Computed values

OH-terminated amorphous SiO2 (4.1 OH nm⁻²), reaction O-H* + HfCl4 → O-HfCl3* + HCl at a full inhibitor layer of butyltrihydroxysilane (bound by Si(nBu)(OH)3 + H* → SiC4H11O2* + H2O; 2.8 per nm²), less one molecule per cell,, in-plane cell area 1.45 nm², pressure of the gas 10 Pa
functional: transition-state theory on rev-vdW-DF2//r2SCAN+rVV10
remark: not checked against measurements; one patch of a glass that a learned potential made; the slab has a lower form; the top may be a constrained point on the way into the layer; with estimated vibrations
Arrhenius Ea of the reaction from the adsorbed state at 250 °C: 0.55 eV
log10 of the rate constant from the adsorbed state in s⁻¹ at 250 °C: 7.8
log10 of the backward rate constant (s⁻¹) at 250 °C: 8.7
decadic logarithm of the reaction probability per incident molecule at 250 °C: 0.0

gas-phase electron-impact dissociative ionization e + Co(CO)2(NO)(OH2) → Co(CO)2(OH2)⁺ + NO + 2e
functional: B2GP-PLYP-D3(BJ)//ωB97X-D3(BJ)
remark: not checked against measurements
thermochemical threshold Eth(0 K): 7.59 eV